{"compound": "4H-polytype SiC(000-1) otherwise covered by H", "system": "reaction C2H2(g) → C2H2* (addition to dangling bonds; one C atom bonds to the bare site) at a bare C atom, a neighbouring C bears H, 0.98 nm² cell", "method": "rev-vdW-DF2//r²SCAN+rVV10", "remark": "r2SCAN+rVV10 missed its lab check on barriers", "activation energy from the adsorbed state [eV]": 0.17, "ETS relative to separated reactants [eV]": -0.06, "activation energy of the reverse reaction [eV]": 1.22}
{"compound": "a-In-Zn-O (cation ratio In:Zn = 1:3)", "system": "O atom (bonded to 4 Zn at 1.90 to 2.06 Å), defect-free, quenched sample 3", "method": "r2SCAN meta-GGA", "remark": "such values missed their lab check; a learned potential made the glass", "¹⁷O QCC (C_Q) [MHz]": -2.45, "quadrupolar asymmetry": 0.78}
{"compound": "zinc-blende BP", "space_group": "F-43m, No. 216", "system": "lanthanum replacing boron, neutral, La relaxed off the site, 1e20 defects/cm³", "method": "HSE06 (partly with r²SCAN force constants) + T-matrix and Boltzmann transport", "remark": "the same calculation in r2SCAN missed its lab check; from a small supercell, whose images affect the defect strongly; rough, as an atom is too loosely held to be harmonic; the force constants are rough", "LTC at 300 K with a 20 nm boundary MFP [W/mK]": 24.7, "LTC at 300 K with a 100 nm boundary MFP [W/mK]": 49.3, "LTC at 300 K with a 1000 nm boundary MFP [W/mK]": 71.5}
{"compound": "amorphous WO3 surface bearing 4.1 OH groups per square nanometer, a model of the native oxide on W metal", "system": "reaction O-H* + HfCp(OMe)3 → O-Hf(C5H5)(OMe)2* + MeOH (HfCp(OMe)3 = (cyclopentadienyl)trimethoxohafnium), 1.46 nm² cell, gas at 10 Pa", "method": "transition-state theory on rev-vdW-DF2//r²SCAN+rVV10", "remark": "this method missed its lab check on sticking probabilities; a structure isn't fully relaxed; an upper limit; no saddle was found; one patch of a glass that a learned potential made; the adsorbed molecule has a nearly broken bond", "log10 of the net turnover frequency in s⁻¹ at 150 °C, neglecting competing reactions": 4.1, "log10 of the net turnover frequency in s⁻¹ at 250 °C, neglecting competing reactions": 4.1, "log10 of the net turnover frequency in s⁻¹ at 350 °C, neglecting competing reactions": 4.1, "log10 of the net turnover frequency in s⁻¹ at 450 °C, neglecting competing reactions": 4.0}
{"compound": "(10-10) face of ruthenium with one carbon atom incorporated substitutionally in its first atomic layer", "system": "C relaxes off the site", "method": "rev-vdW-DF2", "C z-coordinate relative to the top atoms of the clean slab (positive towards vacuum) [angstrom]": -0.72, "off-site relaxation distance of carbon [angstrom]": 0.89, "nearest-neighbor C–Ru distance [angstrom]": 2.05, "net Bader charge of C [e]": -0.68, "max. host atom displacement [angstrom]": 0.10}
{"compound": "the reaction SiBr3I* → SiBr3* + I* on Si-terminated tetragonal MoSi2(112)", "method": "r²SCAN+rVV10//rev-vdW-DF2", "remark": "not checked against measurements; an adsorbate has partly split", "reaction energy with each species adsorbed separately [eV]": -1.55}
{"compound": "interstitial oxygen near the interface between amorphous SiO2 and the underlying amorphous InGaZnO4", "system": "3.2 Å into the amorphous InGaZnO4 from interface 2, bonded to 2 In + 1 O at charge +1, bonded to 3 In + 1 Zn at charge -2, Fermi level at the VBM of amorphous InGaZnO4, against O2 molecules", "method": "HSE06 hybrid DFT", "remark": "one site in one model; not checked against measurements", "formation energy for a defect charge of -1 [eV]": 3.68, "formation energy for a defect charge of -2 [eV]": 5.27}
{"compound": "one Sc atom on suspended single-layer 1H-WSe2 containing one W vacancy", "method": "HSE06+rVV10 on r²SCAN+rVV10 geometries", "remark": "not checked against measurements; leaving the opening costs more", "Eb for penetration through the sheet, from the most stable site [eV]": 4.91}
{"compound": "Si dangling bond back-bonded to three O atoms near the interface of SiO2 on the polar (0001) and (000-1) faces of 4H-SiC", "system": "4.6 Å into the amorphous SiO2 from interface 1, the Si face, (0001), of 4H-SiC against SiO2, total charge 0, reaction: Si-H + NH3 → Si-NH2 + H2", "method": "r2SCAN meta-GGA", "remark": "one path at one site in one model; an end point may not be fully relaxed; not checked against measurements", "saddle-point energy measured from the neutral passivated site and a gas-phase NH3 molecule at infinite separation [eV]": 1.87, "E_final − [E(isolated neutral passivated site) + E(NH3, gas)] [eV]": -0.49}
{"compound": "substitutional C on the Ta site 0.9 Å below the N-terminated ε-TaN(10-11) surface", "system": "C relaxes off the site", "method": "rev-vdW-DF2", "remark": "a host atom moved far off its site", "C z-coordinate relative to the top atoms of the clean slab (positive towards vacuum) [angstrom]": -0.70, "off-site relaxation distance of carbon [angstrom]": 1.31, "nearest-neighbor C–N distance [angstrom]": 1.36, "net Bader charge of C [e]": -0.39, "max. host atom displacement [angstrom]": 1.44}
{"compound": "mono-F-terminated Si(110), one F per top-layer Si", "system": "etch step (*Si)SiF3 + F(g) → *Si• + SiF4(g) (F• breaking the last Si-Si back bond; once the site has reacted with 2 F2), 1.25 nm² cell", "method": "HSE06-D3(BJ)//r²SCAN+rVV10", "remark": "this method missed its lab check on barriers; no saddle was found; semilocal DFT tends to lower or remove radicals' barriers", "effective barrier including desorption, defined as the largest rise from any state to a later state [eV]": 0.26}
{"compound": "InGaZnO4", "space_group": "P2/m, No. 10", "system": "aluminum–lithium complex (Al_Zn–Li_Zn), with its cations ordered, in its lowest form at each charge", "method": "HSE06 hybrid DFT", "remark": "not checked against measurements", "P_min (q = 0), lowest principal value of the elastic dipole tensor Pij (P > 0 for expansion) [eV]": -10.2, "intermediate eigenvalue of the elastic dipole tensor in charge state 0 (positive for lattice expansion) [eV]": -8.7, "largest principal value of the elastic dipole tensor in charge state 0 (positive for lattice expansion) [eV]": -7.8}
{"compound": "Cu2O(100) with 5.6 bridging OH per nm² (a model of copper's native oxide)", "system": "(cyclopentadienyl)tris(dimethylamido)hafnium adsorbed, 1.43 nm² cell, gas at 10 Pa", "method": "transition-state theory on optB88-vdW//r²SCAN+rVV10", "remark": "not checked against measurements", "common logarithm of the fraction of sites occupied by the intact molecule at equilibrium at 250 °C, disregarding reactions": -4.2}
{"compound": "pyridine adsorbed on bare β-Si3N4(0001)", "system": "coverage 0.67 per nm², intact", "method": "r²SCAN+rVV10", "remark": "the surface is metastable, as it has a lower form", "shortest interfacial C-Si bond, adsorbate C to substrate Si [angstrom]": 1.86, "shortest interfacial N-Si bond, adsorbate N to substrate Si [angstrom]": 1.75, "shortest interfacial C-N bond, adsorbate C to substrate N [angstrom]": 1.48, "largest change in carbon-carbon bond length on adsorption [angstrom]": 0.227, "largest change in d(C–N) from the free to the adsorbed molecule [angstrom]": 0.144, "largest change in d(C–H) from the free to the adsorbed molecule [angstrom]": 0.021}
{"compound": "the reaction Mo(NH)I2* → Mo(NH)I* + I* on β-Mo2N(001)", "method": "non-spin-polarized r²SCAN+rVV10//rev-vdW-DF2", "remark": "the same calculation in rev-vdW-DF2 missed its lab check; these minima needn't be the lowest", "forward barrier height from the neighbouring reactant-side minimum to the transition state [eV]": 0.064, "intrinsic reverse barrier from the local minimum adjoining the transition state on the product side [eV]": 0.191}
{"compound": "the reaction SiH3N(C(CH3)(NCH3))(CH3)* → Me-amd* + SiH3* on Co/Si-terminated CoSi(100)", "system": "Me-amd: N,N'-dimethylacetamidinate", "method": "harmonic transition-state theory on optB88-vdW//rev-vdW-DF2", "remark": "the same calculation in rev-vdW-DF2 missed its lab check on barriers; it probably has a faster way to split; only an estimate, as no saddle converged", "decadic logarithm of the forward rate coefficient in s⁻¹ at 200 °C": 10.7, "decadic logarithm of the forward rate coefficient in s⁻¹ at 300 °C": 11.0, "decadic logarithm of the forward rate coefficient in s⁻¹ at 400 °C": 11.3, "log10 of the backward rate constant in site⁻¹ s⁻¹ at 300 °C and unit coverages": 7.6, "base-10 logarithm of the reactive sticking coefficient at 300 °C": 0.0}
{"compound": "gas-phase fragmentation of TaO(OH)2⁺ to O⁺ and neutral Ta(OH)2", "method": "ωB97M-V//ωB97X-D3(BJ)", "remark": "not checked against measurements; a ground state's spin is unsure", "energy change on dissociation at 0 K [eV]": 13.64}
{"compound": "bare TiN(100)", "system": "C atom (in C3H9Si; bonded to 3 H and Si; one of 2 alike) of reacted SiMe3Cl (split into C3H9Si (on N and Ti) and Cl (on Ti)), coverage 0.86 per nm²", "method": "PBEsol ΔSCF on r²SCAN+rVV10 geometries", "remark": "its lab check passed, but had no case like this; other products may be lower", "EB(C 1s) (EF = 0, calibrated to one experimental line) [eV]": 285.06}
{"compound": "supported Rh_5 cluster on bare RuO2(110)", "system": "unreacted with the surface", "method": "DFT (PBEsol)", "remark": "the same calculation in r2SCAN+rVV10 missed its lab check; the slab's magnetism may be an artefact", "energy of the heaped or upright form less the flat-lying form [eV]": -0.86}
{"compound": "single molybdenum adatom at a close-packed step of Ta(110)", "method": "transition-state theory on PBEsol", "remark": "the same calculation in r2SCAN+rVV10 missed its lab check on barriers", "Γ_hop per path for step descent at 25 °C [s⁻¹]": 5.9e-24, "Γ_hop per path for step descent at 100 °C [s⁻¹]": 8.7e-17, "Γ_hop per path for step descent at 250 °C [s⁻¹]": 1.3e-08, "Γ_hop per path for step descent at 400 °C [s⁻¹]": 0.00044}
{"compound": "Pca2_1 HfO2:(Y,Si) with 6.25% Y and 3.12% Si on the cation sublattice and 1.56% charge-compensating V_O on the O sublattice", "system": "stress-free, one quasi-random Hf29Y2SiO63 cell, lowest unconstrained path found for polarization reversal in 32 formula units", "method": "HSE06 on r²SCAN+rVV10 geometries", "remark": "not checked against measurements; the saddle is unconfirmed", "polarisation switching barrier [meV per formula unit]": 26.1}
{"compound": "Si + K system (two neutral atoms in free space)", "system": "lowest electronic state found, the interaction energy over the bare nuclei's repulsion", "method": "scalar-relativistic r²SCAN", "remark": "not checked against measurements", "screening function at an interatomic distance of 0.45 Å": 0.104, "screening function at an interatomic distance of 0.5 Å": 0.0858, "screening function at an interatomic distance of 0.6 Å": 0.0614, "screening function at an interatomic distance of 0.7 Å": 0.0465, "screening function at an interatomic distance of 0.8 Å": 0.0366, "screening function at an interatomic distance of 0.9 Å": 0.0286}
{"compound": "boron substituting for aluminum at the 180-degree domain wall on (10-10) in wurtzite AlN", "system": "the zigzag inversion boundary IDB*, at -2% biaxial strain across the polar axis, charge 0, one defect per 92 Å² of wall", "method": "PBEsol on r²SCAN+rVV10 geometries", "remark": "not checked against measurements", "defect–domain-wall binding energy (positive = attractive) [eV]": 0.216, "absolute energy difference between the two domains [eV]": 0.000}
{"compound": "reaction MoCp(CO)2(NO)* → MoCp(CO)(NO)* + CO* on Mo(110) precovered with 1.1 (Cp) per nm²", "system": "1.75 nm² cell", "method": "r²SCAN+rVV10//rev-vdW-DF2", "remark": "the same calculation in rev-vdW-DF2 missed its lab check on clean surfaces' barriers; it may split as it lands; the barrier may be too high, as the path starts above the reactants' lowest state", "forward activation barrier from the adsorbed reactant [eV]": 0.78}